Calculated properties

We ran transition-state theory on optB88-vdW//r²SCAN+rVV10 on the reaction tBuCOOH → O2CtBu* + H* (by O-H scission, opening one of the surface's Si-N bonds; tBuCOOH = pivalic acid) on amorphous Si$_3$N$_4$ surface with 4.3 NH$_2$ nm⁻² and 4.3 NH nm⁻² (1.16 nm² cell, gas at 10 Pa) (remark: r2SCAN+rVV10 missed its lab check on sticking probabilities; its edge-sharing tetrahedra may be unusually reactive; one patch of a glass that a learned potential made; the product can fall back, so it assumes a further step that takes 1 s; the slab has a lower form) and found that its log10 of the net rate per site in s⁻¹, ignoring competing reactions (150 °C) is 2.9, its log10 of the net rate per site in s⁻¹, ignoring competing reactions (250 °C) is -0.2, its log10 of the net rate per site in s⁻¹, ignoring competing reactions (350 °C) is -2.3 and its log10 of the net rate per site in s⁻¹, ignoring competing reactions (450 °C) is -3.8.

We ran transition-state theory on r²SCAN+rVV10 on the etch step CH3Cl(g) → CH3 (on 1 Pd) + Cl (on 3 Pd) (CH3Cl breaking its C-Cl bond) on Pd(111) at zero adsorbate coverage (1.05 nm² cell) (remark: not checked against measurements; r2SCAN+rVV10's magnetism here may be an artefact) and found that its log10 of the rate of crossing the barrier in s⁻¹ (from the gas at 1 Torr, per free site, 250 °C) is 2.7, its log10 of the rate of crossing the barrier in s⁻¹ (from the gas at 1 Torr, per free site, 600 °C) is 3.4, its log10 of the rate constant of crossing the barrier in s⁻¹ (from the adsorbed state, 25 °C) is 1.3, its log10 of the rate constant of crossing the barrier in s⁻¹ (from the adsorbed state, 250 °C) is 6.5 and its log10 of the rate constant of crossing the barrier in s⁻¹ (from the adsorbed state, 600 °C) is 9.4.

We ran PBEsol ΔSCF on HSE06 geometries on a Si atom (bonded to 1 F at 1.58 Å and 3 O at 1.60 to 1.62 Å; bonded to the added F; 3.6 Å into the amorphous SiO2 from the interface) at a Si dangling bond (backed by three O) with added F (charge 0; 3.9 Å into the amorphous SiO2 from the interface) in a stack of SiO2 on Si(001) (model 3) (remark: atoms' shifts narrowly missed their lab check; one small model of the interface; the frozen core made Si's shifts 12% too large in test molecules) and found that its core-level Si 2p binding-energy shift (relative to the same atom without the defect) is 0.82 eV, its initial-state part of the Si 2p shift (relative to the same atom without the defect) is 0.63 eV and its final-state (screening) part of the Si 2p shift (relative to the same atom without the defect) is 0.19 eV.

When an ordered monolayer of the aminosilane C8H21NSi (O-H* + R-SiMe2(NMe2) → O-SiMe2R* + HNMe2, R = butyl) on hydroxylated α-Al$_2$O$_3$(0001) slab with 15.3 bridging OH per nm² of surface (2.56 molecules per nm², 2 per cell) is calculated with rev-vdW-DF2 (remark: not checked against measurements), the reaction energy per molecule (from the uncoated surface and the gas, negative if favourable) is -0.63 eV and the reaction energy per area (from the uncoated surface and the gas, negative if favourable) is -1.6 eV/nm².

We ran rev-vdW-DF2 on the reaction SiH2OH* → SiH2* + OH* on Ru/Si-terminated CsCl-type RuSi(110) (remark: not checked against measurements) and found that its reaction energy (each species adsorbed separately) is 0.93 eV.

We ran LDA on polar orthorhombic (Pca21) ZrO2 with Ce on 12.5% of the cation sites, with the dopants filling adjacent cation planes in turn, normal to the polar phase's c axis (stress-free, Zr28Ce4O64 cell, single domain, axis 1 the long one and 3 along the polarization as counted from fluorite) (remark: not checked against measurements) and found that its piezoelectric constant e33 is -1.93 C/m², its piezoelectric constant e31 is -0.61 C/m², its piezoelectric constant e32 is -1.84 C/m², its piezoelectric constant e15 is 0.00 C/m² and its piezoelectric constant e24 is 0.78 C/m².

We ran r²SCAN on the intrinsic stacking fault on the (111) plane of an fcc Cu$_{0.75}$Zn$_{0.25}$ random solid solution (without segregation) (remark: this method missed its lab check) and found that its fault energy is -5.9 mJ/m².

We ran rev-vdW-DF2 on P adatom on Al/Co-terminated CoAl(110) and found that its net Bader charge on the adsorbate is -0.64 e, its work function change on adsorption (one adsorbate per 0.91 nm²) is 0.09 eV and its highest harmonic wavenumber of the adsorbate is 344 cm-1.

When polar orthorhombic (Pca21) HfO2 with Si on 6.25% of the cation sites ((111) film at +2% biaxial strain, one quasi-random Hf30Si2O64 cell) is calculated with PBEsol (remark: not checked against measurements; the polar phase is strongly distorted), the mean static permittivity (at fixed strain) is 28.7, the static permittivity normal to the film (at fixed strain) is 27.1, the mean optical permittivity is 5.01, the static permittivity along the long axis a (at fixed strain) is 20.1, the static permittivity along b (at fixed strain) is 32.0 and the static permittivity along the polar axis c (at fixed strain) is 33.9.

When polar orthorhombic Hf$_{0.5}$Zr$_{0.5}$O$_2$ (space group 29) with a cation-site Ce fraction of 25% (stress-free, one quasi-random Hf12Zr12Ce8O64 cell, single domain, axis 1 the long one and 3 along the polarization as counted from fluorite) is calculated with PBEsol (remark: not checked against measurements; functionals disagree widely), the piezoelectric constant d33 is -1.8 pm/V and the piezoelectric constant d33,f of a clamped film (along c) is -2.29 pm/V.

We ran r²SCAN ΔSCF on a Ga atom (neighbours O at 1.79, 1.82, 1.94 and 2.06 Å; nearest metal Ga at 2.90 Å; 2.28 Å from the defect) at an O vacancy (charge +2; the missing O was bonded to 2 Ga and 1 Zn; nearest metals Zn at 1.6 Å, Ga at 2.3 Å, Ga at 2.3 Å, Ga at 2.6 Å and Ga at 3.2 Å) in amorphous InGaZnO4 (remark: not checked against measurements; a learned potential made the glass; without the cell's charged background, about 0.2 eV higher per unit of positive charge) and found that its core-level Ga 2p binding-energy shift (relative to its element's mean in the defect-free film) is 0.80 eV.

We ran r²SCAN on a Ga atom (neighbours O at 1.80, 1.84 and 1.87 Å; nearest metal Ga at 2.94 Å; 1.86 Å from the defect) with the most spin in its sphere at an O vacancy (charge +1; the missing O was bonded to 1 In and 2 Ga; nearest metals Ga at 1.8 Å, Ga at 1.9 Å, In at 2.2 Å, Ga at 3.0 Å and Ga at 3.2 Å) in amorphous indium gallium zinc oxide with an atomic ratio of In:Ga:Zn = 1:4:1 (remark: not checked against measurements; a learned potential made the glass; this method's Ga and In couplings were 30 to 70% too small in two measured radicals; the isotropic part lacks core polarization; this form is never the stable one in HSE06) and found that its isotropic ⁶⁹Ga hyperfine coupling is 1139 MHz, its principal ⁶⁹Ga hyperfine value (smallest in size) is 1078 MHz, its principal ⁶⁹Ga hyperfine value (middle in size) is 1080 MHz and its principal ⁶⁹Ga hyperfine value (largest in size) is 1260 MHz.

We ran r²SCAN+rVV10 on wurtzite Al$_{0.75}$Sc$_{0.25}$N alloyed with Zn and Ti at 8.33% and 8.33% of the cation sites, respectively (stress-free, one quasi-random Al28Sc12Ti4Zn4N48 cell) and found that its mean Born effective charge of Al (perpendicular to c) is 2.66 e, its mean Born effective charge of Al (along c) is 2.80 e, its mean Born effective charge of Ti (perpendicular to c) is 3.51 e, its mean Born effective charge of Ti (along c) is 3.95 e, its mean Born effective charge of Sc (perpendicular to c) is 3.07 e and its mean Born effective charge of Sc (along c) is 3.35 e.

When a C atom (in a molecule with no bond to the surface; bonded to O and 2 C) of intact adsorbed acetone on amorphous SiO$_2$ with 4.1 OH groups/nm² (coverage 0.69 per nm²) is calculated with HSE06 ΔSCF on r²SCAN+rVV10 geometries (remark: not checked against measurements; one small patch, and a learned potential made the glass; the surface is metastable, as it has a lower form; at best metastable, as a reacted form is lower; less sure, as electrons probably drifted into a level that the hole pulls down), the core-level C 1s binding-energy shift (relative to C bonded to O and 2 C in gaseous acetone) is 0.59 eV.

When an Mg(0001) substrate with a pseudomorphic Ir coating is calculated with r²SCAN+rVV10, the biaxial misfit strain (positive if stretched) (against its own fcc (111)) is 17.2 %.

When a pair of neutral Cu atoms in vacuum (lowest electronic state found, spin-unrestricted) is calculated with scalar-relativistic MP2 (remark: less sure, as one determinant describes the pair poorly; unlike r2SCAN's), the net number of unpaired spins (1.2 Å apart) is 2.

When gas-phase ligand exchange between SiHCl$_3$ and Al(CH$_3$)$_3$ to form SiCl$_3$CH$_3$ and AlH(CH$_3$)$_2$ is calculated with ωB97X-D3(BJ), the activation entropy at 298 K and 1 bar (from separated reactants, singlet path) is -191.8 J/(mol K) and the zero-point contribution to the activation enthalpy (from separated reactants, singlet path) is 10.8 kJ/mol.

We ran r²SCAN on interstitial B at the Σ5 (310)[001] symmetric tilt grain boundary in fluorite NiSi2 (one solute atom per 0.92 nm²) (remark: not checked against measurements) and found that its segregation energy from an interstitial site in bulk NiSi2 (negative if bound) (most stable site) is -3.47 eV.

We ran HSE06 on a Fe substitutional on Hf in monoclinic HfO$_2$ (P2$_1$/c) (charge 0, spin 2, about C1 symmetry, nucleus: O with 1 Fe at 1.82 Å and 2 Hf at 2.13 to 2.17 Å, 1.82 Å from the atom with the most spin) (remark: the ground state is unsure) and found that its isotropic ¹⁷O hyperfine coupling a is -6.59 MHz, its axial ¹⁷O hyperfine coupling b (A∥ = a + 2b) is 4.32 MHz, its quadrupole coupling eQVzz/h of ¹⁷O is -6.15 MHz, its field-gradient asymmetry η is 0.14, its net spin on the atom (in its Voronoi cell) is 0.050 electrons and its net s spin on the atom (in its PAW sphere) is 0.003 electrons.

When interstitially incorporated Ni in amorphous Al$_2$O$_3$ (charge 0, mean over cells) is calculated with r²SCAN (remark: a learned potential made the glass), the Bader charge of Ni (at the transition state of migration) is -0.04 e, the net spin moment (at the transition state of migration) is 0 μB, the distance from Ni to its nearest atom (at the transition state of migration) is 1.92 Å and the strain energy of the glass (at the transition state of migration) is 1.47 eV.

We ran r²SCAN+rVV10 on Hf(NEt2)4 adsorbed on TiN(111), with a full layer of O in the places of the next N, and H on one O in three (coverage 0.62 per nm², intact) (remark: an idealized termination; at best metastable, as a reacted form is lower in r2SCAN+rVV10) and found that its net Bader charge on the adsorbate is 0.13 e and its work function change on adsorption is -0.36 eV.

When the gas-phase dissociative electron attachment e⁻ + SnH2(PH3) → SnH2⁻ + PH3 is calculated with CCSD(T)//ωB97X-D3(BJ) (remark: not checked against measurements), the thermochemical threshold energy at 0 K is -0.60 eV.

We ran B2GP-PLYP-D3(BJ)//ωB97X-D3(BJ) on the gas-phase dissociation IrCp(CO)(PMe3) → IrCp(CO) + PMe3 (remark: not checked against measurements; a ground state's spin is unsure) and found that its bond dissociation energy at 0 K is 3.53 eV.

We ran RPBE//rev-vdW-DF2 on Al(N(CH3)2)2(iPr-amd) adsorbed on Al-terminated θ-CuAl2(001) (iPr-amd: N,N'-diisopropylacetamidinate) (remark: the same calculation in rev-vdW-DF2 missed its lab check) and found that its adsorption energy (negative if bound) is -0.11 eV and its formation energy (against Al(s), CH4(g), NH3(g) and H2(g)) is 11.62 eV.